Computed values

Calculations on NbTa (#65) with MACE-MPA-0 (machine-learned potential) yield a heat of formation of 0.0 eV/atom.